DFT results

Q: What does r²SCAN give for Ca₂Zn₂Te in P6̄m2, No. 187 (NM calculation)?
A: The formation energy from the elements is -0.83 eV/atom.

Task: estimate the r²SCAN result for TiNi₂ in I4/mmm, No. 139.
Answer: formation energy from the elements -0.38 eV/atom